Simulation summary

Within DFT-PBEsol, diffusion of Zn along the Cu(111)–Ti(0001) coincidence boundary (4:3 interface supercell, azimuthal rotation 30°, misfit strain of -0.6% and -0.6% taken up by Ti) (remark: the same calculation in r2SCAN missed its lab check; an idealized interface) is found to have an energy of the substitutional Zn above the most stable state of Zn there of 0.00 eV, an energy of the pair of substitutional Zn and a vacancy on Cu sites above the most stable state of Zn there of 0.73 eV and an energy of the Zn interstitial or interstitialcy above the most stable state of Zn there of 1.18 eV.
Within RPBE, Zn diffusion along the coincidence interface of Cu(111) with Al-terminated α-Al2O3(0001) (matched at 13:4 surface cells, rotated by 13.9°, Al2O3 strained by -4.2% and -4.2%) (remark: the same calculation in r2SCAN missed its lab check; an idealized interface; the cell's two interfaces act on each other across the thin layer) is found to have an energy of the substitutional Zn above the most stable state of Zn there of 0.02 eV.